HSE06 gives Ga1 N2 Sc1 [P4/nmm] a calculated smallest direct gap of 1.500 eV.
HSE06 gives Cd2 Mg1 S2 Se1 [Imm2] a calculated smallest direct gap of 2.591 eV.
B3LYP gives B2 Cd1 O4 [Cccm] a calculated smallest direct gap of 4.849 eV, a shear modulus (Hill average) of 46.46 GPa, a Young's modulus (Hill average) of 123.8 GPa, a Poisson's ratio (Hill average) of 0.332, a longitudinal speed of sound in a polycrystal of 6.178 km/s and a transverse speed of sound in a polycrystal of 3.099 km/s.
HSE06 gives RbTlGe2Cl6 [R3] a calculated smallest direct gap of 4.338 eV, a hole mass (harmonic mean over directions) of 0.871 m_e, a shear modulus (Hill average) of 1.72 GPa, a Young's modulus (Hill average) of 4.25 GPa, an elastic constant C11 of 7.07 GPa and an elastic constant C12 of 3.29 GPa.